[DFT-r2SCAN] WAlO4 [Cmmm], Ag at the W position (AgW), on 1 of 4 sublattice sites (remark: doubtful: a missing or small moment may come from starting with too little spin, or none): substitution energy = 5.18 eV
[HSE03] ZrTa2WC4 [R3m], (11-20) surface, 7.9 Å film: work function = 3.71 eV
[PET-OMAD-S (machine-learned potential)] Nb5C2 (110) surface [C2/c], film thickness 10.0 Å: surface energy = 2.83 J/m²
[rVV10] TaMo3S7Se [P3m1], As at the S position (AsS) (site 3 of 7), on 1 of 28 sublattice sites: density of states within about 0.4 eV of the Fermi level = 0.208 states/eV per atom